Formula  Symmetry  System  Method  Lattice constant a [Å]  Mean distance from the doped site to its nearest neighbour [Å]  Change in volume per atom [%]
Cs₂ReCl₆  Fm-3m  point defect Te_Cl, 1 in 24  DFT (PBEsol)  10.25  2.511  0.946